Calculated properties

## Zr2WGe2 [P4/mbm], (100) surface, 13.6 Å film
WC results
remark: doubtful: it includes the strain energy of another functional's geometry
surface energy per unit area: 2.45 J m-2

## Mo2Pd3 [I4/mmm], (110) surface, 7.7 Å film
PBEsol results
surface energy per unit area: 2.45 J m-2

## TaMo2N3 [P-31m], (10-10) surface, 8.6 Å film
HSEsol results
remark: doubtful: it includes the strain energy of another functional's geometry
surface energy per unit area: 2.96 J m-2

## L12 Cu₃Zn(1 1 1) surface, thickness t = 6.3 Å
MACE-MPA-0 (machine-learned potential) results
surface energy per unit area: 1.07 J m-2

## rock-salt GaTe [Fm-3m], (001) surface, 14.5 Å film
PET-MAD-S 1.6 (machine-learned potential) results
surface energy per unit area: 0.29 J m-2

## NiAl₄(1 1 0) surface [I4/mmm], thickness t = 5.9 Å
HSE06 results
remark: doubtful: it includes the strain energy of another functional's geometry
surface energy per unit area: 1.37 J m-2

## WGe₂(1 0 0) surface [Pnma], thickness t = 6.4 Å
r²SCAN results
surface energy per unit area: 1.90 J m-2

## AgCu2 [I4/mmm], (110) surface, 3.8 Å film
vdW-DF-C09 results
surface energy per unit area: 1.83 J m-2

## CsLi₂BiBr₆(11-20) surface [R-3], thickness t = 3.5 Å
HSE06 results
surface energy per unit area: 0.18 J m-2

## hexagonal LiIO₃(10-10) surface, thickness t = 4.7 Å
SCAN results
remark: doubtful: it includes the strain energy of another functional's geometry
surface energy per unit area: 0.30 J m-2

## Mg₂AgInS₄(0 1 0) surface [Cm], thickness t = 8.1 Å
PET-OMat-S (machine-learned potential) results
surface energy per unit area: 0.41 J m-2

## SrHfB2C2 [P-3m1], (11-20) surface, 5.9 Å film
PBEsol results
surface energy per unit area: 1.41 J m-2